## Ag₃Au₃Sn₂ (space group #187)
PBEsol results
average volume per atom: 18.3 Å3/atom

## Cd2AsPTe6 (space group Cm), on the lattice of Cd2SbPTe6
LDA results
calculated E_gap: 0.00 eV

## ordered Ba₀.₅Ca₀.₅HfO₃ (space group #25), on the lattice of BaCaTi2O6
PBE results
lowest zone-centre optic mode frequency (negative when imaginary): 89.68 cm-1
mean electronic dielectric constant ε∞: 4.413
mean long-wavelength refractive index: 2.101

## Ni6InAs (space group P4/mmm)
MACE-MPA-0 (machine-learned potential) results
incompressibility: 174 GPa

## CuCo₄AlSe₈ (space group #216)
LDA results
average volume per atom: 17.4 Å3/atom

## Ti₂WNiSi₄ (space group #6), -2.4% biaxial strain in the (001) plane
PBEsol results
lattice parameter along the a axis: 4.725 Å
unit-cell parameter b: 3.608 Å
c: 6.375 Å
calculated density: 6.949 g/cm^3
average nearest-neighbor distance: 2.344 Å
shortest W–neighbor distance in the first coordination shell: 2.519 Å

## VReS₂Te₂ (space group #187)
rev-vdW-DF2 results
DOS near EF (about ±0.2 eV): 0.710 states/eV per atom

## TaCr₅N₆ (space group #187)
vdW-DF-cx results
DOS near EF (about ±0.4 eV): 0.633 states/eV per atom

## AlB3N4 (space group Imm2), at 0.5 GPa
PBE+D3(BJ) results
average volume per atom: 10.1 Å3/atom

## MgCu₃O₄ (space group #99), on the lattice of MgSn3O4
revTPSS results
DOS near EF (about ±0.2 eV): 0.312 states/eV per atom

## Ti3Mo5CN7 (space group Cm)
revTPSS results
calculated E_gap: 0.00 eV

## Al₃As₂Sb (space group #156)
PBEsol results
incompressibility: 64 GPa

## Ba₃GeO₅ (space group #140), +1.5% biaxial strain in the (001) plane
PET-OMat-S (machine-learned potential) results
energy relative to the unstrained structure: 2.180 meV/atom
mean in-plane normal stress in the tension-positive convention: 1.288 GPa

## Al₂B₂N₃As (space group #160), at 3 GPa
PBE+D4 results
DOS near EF (about ±0.2 eV): 0.094 states/eV per atom

## Al4Te2SeS (space group P3m1), on the lattice of Ga4Te2SeS
PBE+D3(BJ) results
average nearest-neighbor distance: 2.519 Å
average of the 4 shortest interatomic distances from the Al site: 2.542 Å

## CrSe₂O₆ (space group #14)
r2SCAN results
maximum site-projected spin moment: 2.078 μ_B

## Ni₃Fe₅ (space group #35), at 12 GPa
LDA results
DOS near EF (about ±0.2 eV): 1.245 states/eV per atom
spin polarization near EF: 5.57 %
maximum site-projected spin moment: 2.153 μ_B

## alpha-cristobalite-like CO2 (space group P41212), -3.6% biaxial strain in the (001) plane, other dimensions held
GW (G0W0 from PBE) results
calculated E_gap: 9.73 eV

## RbBr (space group #221), +2% biaxial strain in the (001) plane, other dimensions held
GW (G0W0 from PBE) results
calculated E_gap: 6.66 eV
expt.: unstrained RbBr (rocksalt, Fm-3m): band gap = 7.4 eV

## NaCoSi₂O₆ (space group #15)
PBE+U results
maximum site-projected spin moment: 3.120 μ_B

## ordered Ba₀.₅Sr₀.₅NbO₃ (space group #123)
MACE-MPA-0 (machine-learned potential) results
elastic modulus C44: 54.16 GPa
VRH Poisson's ratio: 0.306
polycrystalline P-wave velocity: 6.554 km/s
polycrystalline shear wave velocity: 3.465 km/s
θD from elastic constants: 479.2 K

## jacobsite (MnFe₂O₄)
PBE+U results
formation enthalpy: -1.84 eV/atom
expt.: formation enthalpy = -1.814 eV/atom (spinel, 298 K, galvanic cell EMF)

## TaNbRu5Ir (space group Pmm2)
PET-OMat-S (machine-learned potential) results
incompressibility: 262 GPa

## VMoO₅, sheet, -1% uniaxial strain in its plane, at right angles to a shortest lattice vector
PBEsol results
remark: doubtful
maximum site-projected spin moment: 0.338 μ_B